First-principles data

HSE06 on r2SCAN geometries run on InGaZnO₄ in the amorphous state, O atom (of a hydroxyl; neighbours Ga at 1.88 Å (which has 4 O), Zn at 2.27 Å (5 O); H at 0.983 Å; 0.98 Å from the defect) at interstitial H (charge -1; as a hydroxyl; nearest metals Zn at 2.2 Å, Ga at 2.4 Å, Ga at 2.6 Å, In at 2.7 Å and Ga at 3.1 Å) (remark: such values missed their lab check; a learned potential made the glass; the structure isn't a minimum in HSE06; metals trap two of the electrons, and in HSE06 such forms are almost never as stable as charge +1; includes a lasting rearrangement of the glass) finished: ¹⁷O NMR quadrupolar coupling parameter C_Q = 5.70 MHz, η (EFG) = 0.77